Calculated properties

1. single F atom on free-standing 1H-WSe2 (monolayer), two Se vacancies, one per face, at the shortest possible distance: transition-state theory on rev-vdW-DF2 on r²SCAN+rVV10 geometries (remark: not checked against measurements; bonds of the sheet break open; only between two bound sites, not for getting free; leaving the opening costs more; rough, by a factor of ten or more; no tunnelling) log10 of the hopping rate in 1/s over the barrier through the sheet, from the landing position at 25 °C -23.3, log10 of the hopping rate in 1/s over the barrier through the sheet, from the landing position at 400 °C -3.1
2. gaseous V(O)Me3, name: trimethyloxovanadium: binary-encounter-Bethe (BEB) theory on G0W0 levels//ωB97X-D3(BJ) (remark: not checked against measurements) Maxwell-averaged electron ionisation rate coefficient ⟨σv⟩ at T_e = 2 eV 2.9e-16 m³/s, Maxwell-averaged electron ionisation rate coefficient ⟨σv⟩ at T_e = 3 eV 2.7e-15 m³/s, Maxwell-averaged electron ionisation rate coefficient ⟨σv⟩ at T_e = 5 eV 1.9e-14 m³/s, Maxwell-averaged electron ionisation rate coefficient ⟨σv⟩ at T_e = 10 eV 1e-13 m³/s
3. ZrN in Fm-3m, randomly placed B atoms on N sites, 2.9 per 100 lattice sites, or 6% of the N sites, atoms at rest, averaged over directions: r²SCAN + Kubo-Greenwood on PBEsol geometries ρ_0 5.0 micro-ohm cm, residual resistivity per unit defect concentration 1.7 μΩ cm per % of sites
4. Pt(CO)2* on Pt(111): optB88-vdW//rev-vdW-DF2 (remark: the same calculation in rev-vdW-DF2 missed its lab check) formation energy relative to Pt(s), CH4(g), H2O(g) and H2(g) 2.59 eV
5. GaP in F-43m, no. 216, P-core undissociated 60° dislocation with In on the Ga site,, Burgers vector 1/2⟨110⟩, line along ⟨110⟩, glide plane (111), core structure: glide set, with a 5/7 ring and a single period, one defect per 15.4 Å of line: r²SCAN d_NN(In) at the dislocation core, q = 0 2.53 Å, Loewdin partial charge of the indium atom at the dislocation core, for overall defect charge 0 0.34 e, core-centre distance of the minimum-energy site, charge 0 3.8 Å, excess Voronoi volume, in the undecorated dislocation core, of the lowest-energy site for defect charge 0 10.9 %
6. GaAs in F-43m, no. 216, As-site Bi at a perfect (undissociated) screw dislocation, Burgers vector 1/2⟨110⟩, line along ⟨110⟩, core structure: glide set, reconstructed with a double period, one defect per 16.0 Å of line: r²SCAN d_NN(Bi) at the dislocation core, q = 0 2.64 Å, Loewdin partial charge of the bismuth atom at the dislocation core, for overall defect charge 0 0.32 e, core-centre distance of the minimum-energy site, charge 0 0.7 Å, excess Voronoi volume, in the undecorated dislocation core, of the lowest-energy site for defect charge 0 5.6 %
7. non-crystalline In-Zn oxide of metal composition In:Zn = 1:2, O atom (bonded to 1 In and 3 Zn at 1.94 to 2.13 Å), defect-free, melt-quenched sample 3: LAK on r²SCAN geometries (remark: such values missed their lab check; a learned potential made the glass) C_Q (e²qQ/h) of ¹⁷O -1.22 MHz
8. non-crystalline Ga-Zn oxide of metal composition Ga:Zn = 2:1, nearest metal to an H on metal at an O vacancy holding two H (charge 0): HSE06 ΔSCF on r²SCAN geometries (remark: not checked against measurements; a learned potential made the glass) mean shift in Ga 2p core-electron binding energy (ΔCEBE) across 15 sites where the atom is gallium, measured from that element's average in the defect-free film -0.11 eV, Ga 2p CLS (min. of 15 Ga sites, site BE minus average Ga BE in the defect-free film) -0.76 eV, Ga 2p binding energy minus its mean over Ga atoms in the defect-free film, highest of 15 sites where the atom in question is Ga 0.45 eV, 1σ width of the Ga 2p core-level shift (CLS) distribution for the 15 sites where that species is Ga 0.35 eV
9. Ru in P6_3/mmc, no. 194, pair of boron and carbon interstitials, pair at 2.74 Å in a cell of 96 lattice sites, bridged by 2 host atoms, 6 Ru in the first shell of B, 6 in that of C: RPBE on rescaled r²SCAN geometries (remark: not checked against measurements; may not be converged with the cell's size) binding energy (positive for attraction) -0.204 eV
10. wurtzite-structure GaN containing 16.7 at.% lithium and 16.7 at.% niobium relative to total cations, σ = 0, Ga32Li8Nb8N48 SQS (one configuration), lowest path found for P reversal of 48 f.u., no constraint on the path: r²SCAN+rVV10 (remark: not checked against measurements) polarization switching barrier 64.8 meV per formula unit
11. non-crystalline In-Ga oxide of metal composition In:Ga = 2:1, In atom (with a share of the trapped electrons; neighbours O at 2.05, 2.25 and 2.35 Å; H at 2.23 Å; nearest metal In at 2.91 Å; 1.71 Å from the defect) at an O vacancy with one H 2.6 Å away (charge -1; as H on metal; the missing O was bonded to 3 In and 1 Ga; the metals nearest to the vacant site are In at 1.7 Å, Ga at 2.2 Å, In at 2.2 Å, Ga at 2.5 Å and Ga at 3.5 Å): HSE06 ΔSCF on r²SCAN geometries (remark: not checked against measurements; a learned potential made the glass; metals trap two of the electrons, and in HSE06 such forms are almost never as stable as charge +1; without the cell's charged background, about 0.2 eV higher per unit of positive charge) core-electron binding energy shift ΔCEBE of In 3d from the In mean in the defect-free film -0.12 eV
12. reaction Ir(EtCp)(CO)2* → Ir(cyclo[C(CHCH3)CHCHCHCH])(CO)2* + H* on Ir(111) precovered with 5.6 CO per nm², A = 1.61 nm²: harmonic transition-state theory on optB88-vdW//rev-vdW-DF2 (remark: the same calculation in rev-vdW-DF2 missed its lab check on clean surfaces' barriers; any barrier to entering the layer is left out; may be too fast, as any rise to the separated fragments isn't counted) log10 of the unblocked reaction probability per gas-surface encounter at 300 °C (no blocking by the layer) 0.0
13. amorphous In-Ga-Zn oxide (In:Ga:Zn = 1:3:2), Zn atom (bonded to 4 O at 1.95 to 2.00 Å), defect-free, quenched sample 8: r²SCAN with semicore states (remark: such values missed their lab check; a learned potential made the glass) QCC C_Q for Zn-67 -17.6 MHz
14. amorphous In-Ga-Zn-O (In:Ga:Zn = 2:1:3), O atom (bonded to 4 Zn; 2.96 Å from the defect) at interstitial H (charge -1; as H on metal; nearest metals Zn at 1.7 Å, Zn at 1.8 Å, Zn at 1.9 Å, Ga at 3.5 Å and In at 3.5 Å): r²SCAN (remark: such values missed their lab check; a learned potential made the glass; usually not the lowest form at this charge; includes a lasting rearrangement of the glass; the sign means little, as η is near 1) C_Q (e²qQ/h) of ¹⁷O 1.92 MHz, quadrupolar asymmetry parameter η_Q 0.91
15. hydrogen interstitial near the heterointerface of an amorphous Y2O3 film on amorphous SiO2, d = 2.0 Å from interface 1 into a-SiO2, bonding: 1 O (q = +1), 1 Si (q = -1): HSE (remark: one site in one model; includes a wider rearrangement of the stack; not converged with the cell's size; this method missed its lab check; includes rebonding) ΔQ = (Σ m_i ΔR_i²)^½ between charge states +1 and -1 18.6 amu^½ Å
16. BN in P6_3/mmc, no. 194, hexagonal layered structure, (0001) plane sheared in [1-100], with the other stresses fully relaxed: r²SCAN+rVV10 small-strain shear modulus 6.2 GPa
17. a 2-atom Mn cluster on Si(111), with one CH3 on each top Si atom, unreacted with the surface: rev-vdW-DF2 (remark: the same calculation in r2SCAN+rVV10 missed its lab check; may include a change of the surface itself; an atom lies within the surface; rests on an intact structure that is metastable against reacting with the surface; the flat form isn't level) ΔE(upright or heaped − flat-lying) -0.74 eV
18. O vacancy with added S near the interface of SiO2 on the polar faces of 4H-SiC, 0.9 Å from interface 1 on the amorphous SiO2 side, Si-face (0001) 4H-SiC/SiO2 interface: HISS (remark: one site in one model; not checked against measurements) binding energy with respect to atomic S (positive = exothermic binding), q = +1 → +1 3.39 eV, binding energy with respect to atomic S (positive = exothermic binding), q = 0 → 0 3.57 eV, binding energy relative to an isolated S atom (positive if bound) with the Fermi level at the 4H-SiC valence band maximum 2.23 eV, binding energy with respect to free atomic sulfur for a mid-gap Fermi level in 4H-SiC (positive means favourable) 3.57 eV, binding energy with respect to free atomic sulfur for a Fermi level at the 4H-SiC conduction-band edge (positive means favourable) 3.57 eV
19. Al3InAs4 in P-43m, no. 215, molybdenum on the aluminum site (MoAl), ordered alloy: DD-RSH-CAM no-phonon line energy for electron trapping by the defect in charge state +1 1.37 eV, lattice reorganization energy λ (e⁻ capture, initial q = +1) 0.21 eV, average phonon energy for electron capture in charge state +1 27 meV, S (Huang–Rhys, lower bound) for e⁻ capture at q = +1 7.8, configuration-coordinate crossing-point barrier for electron capture by the +1 charge state 1.56 eV, emission peak energy for radiative electron capture in charge state +1 1.15 eV
20. α-Al2O3(0001) bearing 15.3 bridging OH per nm² (hydroxylated), reaction O-H* + SiMe4 → O-SiMe3* + CH4 (first ligand exchange), simulation cell of area 1.37 nm²: HSE06-D3(BJ)//r²SCAN+rVV10 (remark: not checked against measurements) energy of adsorption of the unreacted species (exothermic taken as negative) -0.53 eV, overall reaction energy ΔE (isolated reactants → isolated products) 0.40 eV, overall reaction energy at the most favourable site found (isolated reactants → isolated products) -1.24 eV, energy of the adsorbed products relative to the separated reactants, prior to desorption 0.14 eV, volatile by-product desorption energy 0.25 eV
21. pristine Mo(110) slab, band of the rock of CH3 bonded to In and Mo (mixed with the Mo-C stretch of CH3 bonded to In and Mo; the lower in wavenumber of 2 such; one mode per cell) at the reacting site after the step InMe3 → InMe2* + Me*, simulation cell of 1.1 nm²: r²SCAN+rVV10 (remark: the product may have lower forms) contribution of the assigned motion to the band 77 %
22. a shorted capacitor of tetragonal (P4mm) BaTiO3 (001) between Pt(001) electrodes, 17 cation planes thick, ending in BaO, fcc Pt strained to fit the film, abrupt single-domain model, with Ca in place of all the outermost cations at its top interface, polarized away from the top interface, reached by spontaneous reversal from the opposite polarity: PBEsol on r²SCAN+rVV10 geometries (remark: not checked against measurements) through-thickness electric field in the film (positive along P, negative against it) 0.6 MV/cm
23. bare (0001) β-Si3N4, surface Si atom (bonded to 3 N, and to Co of the adsorbate; 0.2 Å below the adsorbate-free surface's top heavy atom) beside intact adsorbed CoCp(CO)2, surface coverage 0.67 nm⁻²: r²SCAN on r²SCAN+rVV10 geometries (remark: the surface is metastable, as it has a lower form) Si Bader charge (ground state) 2.41 e, Bader charge on core-ionised Si, counting the hole's positive charge 2.06 e
24. 8-cation-layer CeO2(110) slab (fluorite, Fm-3m) in vacuum, uncapped, biaxial strain: +2%: r²SCAN+rVV10 (remark: not checked against measurements) ECN of cation layer 1 from each surface, averaged over the two sides 5.8, ECN of cation layer 2 from each surface, averaged over the two sides 7.8, ECN of cation layer 3 from each surface, averaged over the two sides 7.9, ECN of cation layer 4 from each surface, averaged over the two sides 8.0
25. SiO2(101) (α-cristobalite, 4.9 single silanols/nm²), reaction Zr-O-H* + SiH3(NiPr2) → Zr-O-SiH3* + HNiPr2 (next cycle's ligand exchange; following O-H* + ZrCl4 → O-ZrCl3* + HCl and then O-ZrCl3* + H2O → O-ZrCl2(OH)* + HCl and then O-ZrCl2(OH)* + H2O → O-ZrCl(OH)2* + HCl and then O-ZrCl(OH)2* + H2O → O-Zr(OH)3* + HCl; the grafted Zr is bonded to one O and one OH of the surface), simulation cell of area 1.63 nm²: HSE06-D3(BJ)//r²SCAN+rVV10 (remark: r2SCAN+rVV10 missed its lab check on barriers; a higher saddle may lie on the way) activation barrier from an intermediate 0.34 eV, E_TS relative to the separated reactants -0.89 eV
26. gaseous P(NH2)3, name: triaminophosphine: G0W0@ωB97X-D3(BJ)//ωB97X-D3(BJ) (remark: not checked against measurements) BE of occupied level 10 (levels counted from the highest, degeneracies grouped) 26.6 eV, BE of occupied level 11 (levels counted from the highest, degeneracies grouped) 28.1 eV
27. polar Pca2₁ phase of HfO2 with 12.5 cat.% Al and 6.25 cat.% Mo, no applied stress, one quasirandom Hf26Al4Mo2O64 supercell, single-domain homogeneous reversal, Pbcm-mediated, O crossing from one side of the cation planes to the other: r²SCAN+rVV10 (remark: not checked against measurements) polarization switching barrier 174.2 meV per formula unit, ΔE between final and initial polarization states, E_final − E_initial, with dopants kept on their original sites 1.3 meV per formula unit, spontaneous polarisation along c, taken as half the switched charge 81.7 μC cm⁻²
28. Al3Cu2 in P-3m1, no. 164, interstitial oxygen atom (O_i), after kicking one copper atom out of its site: r²SCAN + defect scattering theory (remark: not checked against measurements; less reliable, as a host atom has left its site; another form has nearly the same energy) average residual resistivity per at.% over crystal directions, dilute limit 27.2 μΩ cm per at.%, dilute-limit defect resistivity per at.% for current along a 25.0 μΩ cm per at.%, Δρ_0,c per at.% in the dilute limit 31.5 μΩ cm per at.%
29. bare NiSi(010), in the setting Pnma, whose b is the shortest axis, surface Ni atom (bonded to H and 3 Si, and to Si of the adsorbate; 0.2 Å above the adsorbate-free surface's top heavy atom) beside intact adsorbed SiH2, coverage 0.89 per nm²: r²SCAN on r²SCAN+rVV10 geometries (remark: the thin slab distorts; the surface is metastable, as it has a lower form; at best metastable, as a reacted form is lower; a bond of the surface opens) Ni Bader charge (ground state) -0.40 e, Bader charge on core-ionised Ni, counting the hole's positive charge -0.04 e
30. Hf on Si's site near the interface of pseudomorphic Si0.75Ge0.25 on Si(001), 2.1 Å deep in Si0.75Ge0.25, measured from interface 1, 4-fold coordinated by Si: HSE (remark: one site in one model; shallow levels aren't counted) stable charge state across the Si0.75Ge0.25 band gap 0.00 e
31. HfO2 (polar orthorhombic, No. 29) doped with Al on 6.25% of cation sites and H on 3.12% of anion sites, zero stress, single Hf30Al2O62H2 SQS, single domain, axis 1 ∥ long axis, axis 3 ∥ P (fluorite reference): DFT-LDA (remark: not checked against measurements) stress-form piezoelectric constant (e33) -1.80 C m⁻², stress-form piezoelectric constant (e31) -1.59 C m⁻², stress-form piezoelectric constant (e32) -1.57 C m⁻², stress-form piezoelectric constant (e15) -0.26 C m⁻², stress-form piezoelectric constant (e24) 0.71 C m⁻²
32. MgO in Fm-3m, no. 225, pair made of gallium on the magnesium site and boron on the magnesium site (GaMg–BMg), charge +1, spin 1/2, about Cs symmetry, nucleus: Mg with 6 O at 2.04 to 2.12 Å and 1 B at 2.53 Å, 2.53 Å from the atom with the most spin: HSE (remark: this charge is never the stable one) ²⁵Mg NQCC -1.51 MHz, electric field gradient asymmetry parameter 0.67, Voronoi spin population of the atom 0.006 electrons, s-projected spin magnetization within the atom's PAW sphere 0.002 electrons